First-principles data

SiS₂ [P4₂/nmc] | PBEsol, with HSE06's band energies | acoustic-phonon contribution to the hole resistivity, to the nearest 5% 5 % | hole transport lifetime τtr 9 fs | hole mobility parallel to the c axis of a uniaxial crystal 0.0 cm² V⁻¹ s⁻¹ | hole mobility along the highest-mobility axis (full matrix elements) 25 cm² V⁻¹ s⁻¹ | absolute value of the Seebeck coefficient S at p = 10¹⁸ cm⁻³ (p-type, same model) 630 uV/K | valence-band DOS mass m*_DOS based on HSE06 band energies 5.71 m_0
HfCaN₂ [R3̄m] | r2SCAN with the gap of HSE06, with independent particles | optical constant k of the film at 365 nm 0.84 | thin-film refractive index (n) at λ = 365 nm 2.93
Ir₃UB₂ [P6/mmm] | r²SCAN (remark: the magnetic order is undecided) | largest atomic magnetic moment 2.08 Bohr magnetons | magnetisation μ0M 0.00 T | absolute spin polarisation at the Fermi level 0.00 % | energy advantage of parallel spin alignment over the best alternative arrangement -1 meV per magnetic atom
NiKPO₄ [Pna2₁], (100) slab | r2SCAN+U (remark: may be polar) | surface energy σ 1.15 J/m^2
chalcopyrite BeSiP₂, (211) slab | r²SCAN | surface energy σ 1.28 J/m^2
Pd₂GdCaAs₂ [Pmn2₁] | r²SCAN | calculated VBM–CBM gap 0.00 eV
RuTcZrSc [F4̄3m] | r²SCAN | modulus of rigidity 58 GPa | modulus of elasticity 156 GPa
W₃Nb₅ [P4/mmm], (103) slab | r²SCAN | surface energy σ 2.82 J/m^2
BiSb [R3m] | HSE (remark: without spin-orbit coupling) | calculated VBM–CBM gap 0.05 eV
InFe₂Dy₆ [Immm] | r2SCAN, with independent particles | optical constant k of the film at 365 nm 2.66 | thin-film refractive index (n) at λ = 365 nm 1.92
Sn₃Mg₂O₈ [P6₃mc] | r2SCAN+U | BTE-calculated LTC along the a axis at room temperature using r2SCAN+U 14.23 W m⁻¹ K⁻¹ | κ_lat,b (300 K, BTE, r²SCAN+U) 14.23 W m⁻¹ K⁻¹ | phonon thermal conductivity in the c direction at room temperature from the BTE with r2SCAN+U force constants 7.28 W m⁻¹ K⁻¹ | maximum directional κL at room temperature from the r2SCAN+U phonon Boltzmann transport equation 14.23 W m⁻¹ K⁻¹ | phonon mean free path at 50% cumulative lattice thermal conductivity at room temperature (BTE, r2SCAN+U) 103.0 nm | average κL at room temperature without isotope scattering (r2SCAN+U, phonon BTE) 12.17 W m⁻¹ K⁻¹
CdHgTeSe [R3m], temperature: 300 | HSE | four-phonon scattering rate normalized to the total rate for heat-carrying phonons at room temperature (BTE at the HSE06 level) 35.8 % | phonon mean-free-path at a normalised accumulated thermal conductivity of 0.5 at room temperature (Peierls–Boltzmann equation, HSE06) 71.1 nm
Sr4Te3 [Pm-3m] | rev-vdW-DF2 | magnetization M 0.00 μB per atom
HfVP [Pnma] | r²SCAN | crystallographic density Dx 9.71 g/cm³ | energy above the lowest-energy combination of other phases -146 meV/atom | cohesive energy (E_coh) 5.98 eV/atom | DOS at the Fermi level 0.416 per eV per atom
BeSiAsP [Cc] | r2SCAN+rVV10 | crystallographic density Dx 3.36 g/cm³ | energy above the lowest-energy combination of other phases 3 meV/atom | cohesive energy (E_coh) 4.20 eV/atom
Cd2ZnTe2Se [Cmc21] | r2SCAN+rVV10 | heat of formation -0.59 eV/atom
B2 ScRu [Pm-3m] | r²SCAN | modulus of rigidity 59 GPa | modulus of elasticity 156 GPa [lab value: Young's modulus = 155 GPa (B2)]
In4Bi3As [Pm-3m] | r2SCAN+rVV10 | bulk modulus K 54 GPa
Ni₂Ba₃O₆ [I4/mmm] | r²SCAN | modulus of rigidity 51 GPa | modulus of elasticity 131 GPa
LiBC [P63/mmc] | HSE | magnetization M 0.00 μB per atom
CoSmSi [P4/nmm] | r²SCAN | modulus of rigidity 48 GPa | modulus of elasticity 120 GPa
Y₃As₂Te [P3̄m1], pair: As Te | PET-MAD, in a cluster expansion on structures that the potential relaxed and DFT didn't | critical temperature for disordering predicted by a machine-learned interatomic potential's cluster expansion 500 K | temperature at which the structure becomes fully disordered in a cluster expansion trained on machine-learning potential energies 530 K | antisite concentration at 1000 K from a cluster expansion fitted to a machine-learned potential 66.6 % | energy of ordering from the cluster expansion of a machine-learned force field 20 meV/atom
Cr₂BaO₄ [Pmmn] | r²SCAN | modulus of rigidity 50 GPa | modulus of elasticity 134 GPa
VSiO₃ [C2/c] | Boltzmann equation in r2SCAN+U | off-diagonal share of the phonon thermal conductivity at room temperature in an r2SCAN+U BTE calculation 1.84 % | mean phonon Γ/ω at room temperature (r2SCAN+U BTE) 0.70 %